{"compound": "Zr2AgAl", "space_group": "P4/mmm", "method": "EAM (force field)", "lowest optical phonon at the zone centre (negative if imaginary) [cm⁻¹]": 80.40}
{"compound": "MgHfBi", "space_group": "P4/nmm", "method": "DFT (LDA)", "remark": "doubtful: it includes the strain energy of another functional's geometry", "energy of formation [eV per atom]": -0.31}
{"compound": "Sc3CuAl3Si2", "space_group": "P-62m", "method": "vdW-DF2", "density of states within about 0.2 eV of the Fermi level [states/eV per atom]": 0.546}
{"compound": "Sn2PbGeSe2Te2", "space_group": "Pm", "system": "+0.8% biaxial strain in the (001) plane", "method": "HISS", "theoretical smallest direct gap [eV]": 0.827}
{"compound": "Z phase (TaCrN)", "system": "+1% biaxial strain in the (100) plane, other dimensions held", "method": "HISS", "density of states within about 0.2 eV of the Fermi level [states/eV per atom]": 0.269, "energy relative to the unstrained cell [meV/atom]": 5.277, "mean in-plane stress, positive in tension [GPa]": 7.606}
{"compound": "AlB2N3", "space_group": "Imm2", "system": "-1% uniaxial strain along [010]", "method": "DFT-r2SCAN", "lattice constant a [Å]": 2.724, "lattice constant b [Å]": 8.094, "lattice constant c [Å]": 3.931, "density [g/cm³]": 3.473, "mean distance to the nearest neighbour [Å]": 1.608, "shortest distance from Al to its first shell of neighbours [Å]": 1.818}
{"compound": "NaAgYInI6", "space_group": "R3", "system": "+1% biaxial strain in the (0001) plane", "method": "rev-vdW-DF2", "theoretical smallest direct gap [eV]": 2.458}
{"compound": "MgRh2Si", "space_group": "Fm-3m", "method": "HSEsol", "density of states within about 0.2 eV of the Fermi level [states/eV per atom]": 0.178, "mean Fermi velocity [10⁵ m/s]": 6.939}
{"compound": "Al2SnTe", "space_group": "I-42d", "method": "mTASK", "theoretical band gap [eV]": 2.16}
{"compound": "Li2CdGeSe2Te2", "space_group": "C2", "method": "DFT-r2SCAN", "static permittivity": 9.4}
{"compound": "Si3GeSn2", "space_group": "I-4m2", "system": "+1% biaxial strain in the (001) plane", "method": "DFT-HSE06", "theoretical smallest direct gap [eV]": 0.730}
{"compound": "LiTiRhPb", "space_group": "F-43m", "system": "+1% uniaxial strain along [001]", "method": "MS-B86bl", "energy relative to the unstrained cell [meV/atom]": 0.437, "uniaxial stress, positive in tension [GPa]": 0.802}